DFT results

## substrate-free HfO2 film with a thickness of 8 cation layers, cut parallel to the (011) plane of the polar Pca21 crystal, polar axis c, 1×2 cell, with 3 × (OH⁻ added on the positive face and H⁺ added on the negative face) per 74 Å² cell
LDA on r2SCAN+rVV10 geometries results
remark: not checked against measurements; it may have no barrier to the lower form; sensitive to the arrangement of H; only metastable
vacuum level at the polarization's positive face minus that at its negative face: 1.93 eV

## a free-standing (111) film of 5 cation layers cut from polar orthorhombic (Pca21) ZrO2, polar axis c, with 1 × (Cl⁻ added on the positive face and H⁺ added on the negative face) per 46 Å² cell
LDA on r2SCAN+rVV10 geometries results
remark: not checked against measurements; sensitive to the arrangement of H
vacuum level at the polarization's positive face minus that at its negative face: 1.20 eV